Simulation summary

At the DFT (r2SCAN) level, Cu2CdSiS4 (Pmn21) shows a binding energy E_b of the Frohlich hole polaron of 29 meV and a large-polaron binding energy for electrons of 14 meV.

At the DFT (r2SCAN) level, TiGe2O6 (C2/c) shows a binding energy E_b of the Frohlich hole polaron of 337 meV and a large-polaron binding energy for electrons of 271 meV.

At the DFT (r2SCAN) level, Ag2HgGeTeS3 (Cm) shows a binding energy E_b of the Frohlich hole polaron of 20 meV and a large-polaron binding energy for electrons of 7 meV.

At the DFT (r2SCAN) level, CuBe2GaTe4 (I-42m) shows a binding energy E_b of the Frohlich hole polaron of 8 meV and a large-polaron binding energy for electrons of 8 meV.

According to DFT (r2SCAN), MgSnN2 (Pna21) has a binding energy E_b of the Frohlich hole polaron of 93 meV and a large-polaron binding energy for electrons of 35 meV.

At the DFT (r2SCAN) level, LiNbO3-type zinc metastannate (R3c) shows a binding energy E_b of the Frohlich hole polaron of 290 meV and a large-polaron binding energy for electrons of 74 meV.

At the DFT (r2SCAN) level, magnesium hydrogen selenite (Mg(HSeO3)2) (P21/c) shows a binding energy E_b of the Frohlich hole polaron of 501 meV and a large-polaron binding energy for electrons of 243 meV.